According to r²SCAN, an Ir atom dissolved interstitially in amorphous Ru37Ta37N26 (optimized from starting points in the largest free-volume pockets, avg. over sites) (remark: this method missed its lab check; a learned potential made the glass; single hops understate the barrier to diffusion) has a lowest barrier for a single hop of 1.61 eV and a solution energy at the saddle point of the lowest-barrier hop, relative to bulk Ir of 2.65 eV.
According to HSE06-D3(BJ)//r²SCAN+rVV10, the etch step (*Si)Si(OH)3 + H2O(g) + H2O(g) → *SiH + H2O(g) + Si(OH)4(g) (H2O breaking the last Si-Si back bond, with a second H2O as the proton's relay; once the site has reacted with 2 H2O) on Si0.5Ge0.5(100)-(2×1):H (one H per dimer atom) (site: Si, initial bonds (Å): O 1.63, O 1.64, O 1.65, Si 2.36, bond broken: 2.36 Å, cell area: 1.22 nm²) (remark: its k-points omit Γ, so the gap may be too wide; may include the relief of strain in an etched pit; one random arrangement of the alloy) has a calculated thin-slab band gap including surface states after the reaction step and removal of any gaseous product of 2.23 eV, a highest occupied energy level of the slab relative to vacuum after the reaction step and removal of any gaseous product of -5.29 eV and a lowest unoccupied energy level of the slab relative to vacuum after the reaction step and removal of any gaseous product of -3.06 eV.
According to RPBE, the Σ7 (41-50) twin boundary in WC-type WC (remark: not checked against measurements) has a γGB of 3.014 J m⁻².
According to PBEsol ΔSCF on r²SCAN+rVV10 geometries, an F atom (bonded to W; one of 2 alike) of intact adsorbed WF6 on TiN(100) (clean surface) (surface concentration Γ = 0.86 nm⁻²) (remark: not checked against measurements) has a F 1s CLS vs. W-bonded F in gas-phase WF6 (WF of the adsorbate-free surface added) of -6.66 eV.
According to B3LYP-D4/C-PCM with no outer waters, aqueous [Zn(NH3)4]²⁺ (tetrahedral, singlet) has a Zn–NH3 bond length of 2.051 Å.
At the r²SCAN+rVV10 level, the reaction Si-CH3 + HF → Si-F + CH4 of one molecule with one Si-CH3 bond in organosilica glass (SiCOH) with Si:CH3 = 3:1 (model composition Si30C10O55H30) (final state, single site selected for low ETS, initially d(Si–C) = 1.84 Å, attacked Si bonded to 3 O + 1 C, leaving C to 3 H + 1 Si at θ = 110°, 111°, 112° from this bond) (remark: the glass is a bond-switching model) shows an internuclear distance r between the attacked silicon and the fluorine of the attacking molecule of 1.59 Å.
According to PBE0-D3(BJ)//ωB97X-D3(BJ), the gas-phase dissociation Ru(allyl) → Ru + allyl (remark: not checked against measurements; an atom's spin-orbit lowering may be too small) has a bond strength (BDE, 0 K) of 2.60 eV.
At the transition-state theory on ωB97M-V//PBE0-D3(BJ) level, the gas-phase reaction Sc(NEtMe)3 → ScH(NEtMe)2 + MeN=CHMe (remark: not checked against measurements; the saddle lies below the separated products) shows a lg(k∞/s⁻¹) at T = 200 °C of 0.3, a lg(k∞/s⁻¹) at T = 300 °C of 3.7 and a lg(k∞/s⁻¹) at T = 400 °C of 6.2.